Within DFT-PBEsol, orthorhombic La2Mn2Rh3B4 [Fmmm] is found to have a magnetization M of 0.3 μB per atom.
The (11-20) surface of FeCo2Ni [R3m] (3.7 Å film) was studied in hybrid DFT (HSE06) (remark: doubtful: the run may have ended in a false, metastable or unconverged electronic or spin state), where its magnetization M equals 2.0 μB per atom.
The (100) facet of tetragonal WCo2Ni [I-4m2] (7.1 Å film) was studied in DFT-PBEsol, where its magnetization M equals 0.3 μB per atom.
Within hybrid DFT (HSE06), tetragonal NiNbO4 [I4_1md] is found to have a magnetization M of 0.2 μB per atom.